DFT results

We ran PBEsol on HSE06 geometries on Ag_i in baddeleyite-type HfO2 (charge 0, spin 1/2, about C1 symmetry, nucleus: O with 3 Hf at 2.15 to 2.16 Å and 1 Ag at 2.18 Å, 2.18 Å from the atom with the most spin) (remark: this charge is never the stable one; the sign means little, as η is near 1) and found that its ¹⁷O CQ is 1.69 MHz.

When the Mg_Al–Cu_i center in α-Al2O3 [R-3c] (charge -1, spin 1/2, about C3 symmetry, nucleus: O with 4 Al at 1.92 to 2.05 Å and 1 Cu at 2.18 Å, 3.9 Å from the atom with the most spin, mean of 3 alike) is calculated with r2SCAN on HSE06 geometries (remark: this charge is never the stable one), the ¹⁷O CQ is 1.72 MHz and the integrated spin magnetization in the atom's Voronoi volume is 0.005 electrons.